Calculated properties

non-crystalline In–Ga–Zn oxide with [In]:[Ga]:[Zn] = 2:1:2, Zn atom (bonded to 4 O at 1.95 to 2.07 Å), pristine, quenched model 3 by LAK on r2SCAN geometries (remark: such values missed their lab check; a learned potential made the glass) => ⁶⁷Zn quadrupole coupling C_Q (eQV_zz/h) 26.9 MHz